Simulation summary

Formula	Case	Theory	Remark	W 4f7/2 core-level binding energy (CLBE, Fermi-level reference, aligned to one measured peak) [eV]	W 4f7/2 BE shift from the substrate signal [eV]	Initial-state part of BE(W 4f7/2) − BE(substrate W 4f7/2) [eV]	Final-state contribution to the W 4f7/2 core-level shift relative to the substrate peak [eV]
pristine W(110)	surface W atom (bonded to 10 W, and to Nb and Cl of the adsorbate; level with the adsorbate-free surface's top heavy atom; one of 4 alike) beside reacted NbCl5 (split into Cl2Nb (on W) and 3 × Cl (on W)), at a coverage of 0.88/nm²	r2SCAN ΔSCF on r2SCAN+rVV10 geometries	its lab check passed, but had no case like this; other products may be lower	31.19	-0.20	-0.12	-0.08